At the HSE06 level, AgCo<sub>3</sub> (space group #59) shows a total magnetic moment per atom of 1.6 μB/atom.

According to PBEsol, a (100)-oriented surface of AlGaNAs (space group #31) (5.2 Å slab) has a conduction band minimum below the vacuum level of 4.3 eV.

According to HSEsol, a (101)-oriented surface of ZnMg<sub>2</sub>Ba<sub>3</sub> (space group #123) (11.7 Å slab) has a mean density of states in a window of roughly ±0.2 eV centred on E<sub>F</sub> of 0.887 states/eV per atom.

According to PBEsol, a (10-11)-oriented surface of Hf<sub>2</sub>CN<sub>4</sub> (space group #164) (8.5 Å slab) has a surface formation energy of 1.0 J/m2.

According to rev-vdW-DF2, a (110)-oriented surface of Al<sub>2</sub>Pt<sub>3</sub>La (space group #63) (6.3 Å slab) has an electron work function of 3.9 eV.

According to LDA, Ga<sub>4</sub>HgSb<sub>4</sub>Te (space group #160) (remark: doubtful: it includes the strain energy of another functional's geometry) has a ΔH<sub>f</sub> of -0.1 eV per atom.

According to HSE06, the (10-10) surface of Sn2NiF6 (space group P-3) (15.2 Å film) has an average nearest-neighbor distance of 2.040 Å, a z<sub>max</sub> − z<sub>min</sub> of the slab's atomic positions of 13.43 Å and a minimum nearest-neighbour distance of 1.924 Å.

According to MS0, Sc3Ti3FeBi2 (space group P-62m) (remark: doubtful) has a ΔH<sub>f</sub> of -0.4 eV per atom.

At the HSE06 level, AuCuO<sub>2</sub> (space group #194) shows a mean density of states in a window of roughly ±0.2 eV centred on E<sub>F</sub> of 0.196 states/eV per atom, a spin polarization near the Fermi level of 16.57 % and a largest local spin magnetic moment μ<sub>spin</sub> of 0.991 Bohr magnetons.

According to HSE06, a (110)-oriented surface of Pd<sub>5</sub>V<sub>2</sub> (space group #15) (8.7 Å slab) has a total magnetic moment per atom of 0.7 μB/atom.

At the PBEsol level, Sc2RuBi (space group P4/mmm) shows a ΔH<sub>f</sub> of -0.6 eV per atom.

At the HSE06 level, a (10-10)-oriented surface of Al<sub>3</sub>CoNb<sub>2</sub> (space group #194) (8.9 Å slab) shows an electron work function of 3.9 eV.

According to r2SCAN, a neutral H interstitial in Pt7Cu5 (space group Pmm2) (36-atom cell) has a mean density of states in a window of roughly ±0.4 eV centred on E<sub>F</sub> of 0.668 states/eV per atom.

According to mBEEF, a Cu-for-Mg substitution in Cd<sub>3</sub>MgS<sub>4</sub> (space group #156) (site fraction 1/4) (remark: doubtful: it includes the strain energy of another functional's geometry) has a substitution energy of 3.7 eV.

According to r2SCAN, a (100)-oriented surface of RuCs<sub>2</sub>O<sub>2</sub>Cl<sub>4</sub> (space group #139) (3.6 Å slab) has a surface formation energy of 0.2 J/m2.

According to PBEsol, the (11-20) surface of Ca2AuO2Br (space group R-3m) (7.5 Å film) has a conduction band minimum below the vacuum level of 1.8 eV.

At the HSE06 level, the (010) surface of Cd2Zn3S4Se (space group Imm2) (7.9 Å film) shows an average nearest-neighbor distance of 2.362 Å, a z<sub>max</sub> − z<sub>min</sub> of the slab's atomic positions of 6.431 Å and a minimum nearest-neighbour distance of 2.290 Å.

At the PBEsol level, neutral interstitial Sc in AlGaScN<sub>3</sub> (space group #36) (supercell of 24 atoms) shows a total spin moment per cell of 0.950 Bohr magnetons and a largest local spin magnetic moment μ<sub>spin</sub> of 0.067 Bohr magnetons.

At the PBEsol level, a (11-20)-oriented surface of AlCoLa<sub>2</sub>O<sub>6</sub> (space group #148) (10.7 Å slab) shows a conduction band minimum below the vacuum level of 4.7 eV.

According to PBEsol, Bi substituting for Mg in MgTe (space group F-43m) (1 in 16) (remark: doubtful) has a substitution energy of 3.1 eV.

At the PBEsol+SOC level, a (100)-oriented surface of Au<sub>2</sub>Ho (space group #139) (3.7 Å slab) shows a total magnetic moment per atom of 1.1 μB/atom.

At the vdW-DF-cx level, a (100)-oriented surface of Sn<sub>2</sub>SiGe<sub>2</sub> (space group #12) (9.4 Å slab) shows an electron work function of 4.3 eV.

At the r2SCAN level, AlPTe2Se2 (space group P1) shows a modulus of rigidity (Hill average) of 11.76 GPa, a modulus of elasticity (Hill average) of 29.09 GPa, a polycrystalline Poisson's ratio ν (Hill average) of 0.236, a longitudinal acoustic velocity (polycrystalline average) of 2.830 km s⁻¹, a shear sound speed (polycrystalline) of 1.663 km s⁻¹ and a Debye temperature (elastic) of 175.3 K.

At the vdW-DF2 level, a (100)-oriented surface of BiUTe (space group #129) (8.7 Å slab) shows an electron work function of 4.4 eV.